{"compound": "low-density amorphous structure of InGaZnO₄ at 4.75 grams per cubic centimetre", "system": "O atom (bonded to 1 In and 2 Ga; 2.99 Å from the defect) at an O vacancy (charge 0; the missing O was bonded to 1 In and 2 Ga; nearest metals In at 1.6 Å, Ga at 1.6 Å, Ga at 2.5 Å, Ga at 3.3 Å and Ga at 3.6 Å)", "method": "r2SCAN", "remark": "such values missed their lab check; a learned potential made the glass; includes a lasting rearrangement of the glass; the sign means little, as η is near 1", "C_Q (e²qQ/h) of ¹⁷O [MHz]": 5.17, "asymmetry parameter of the nuclear quadrupole interaction": 0.97}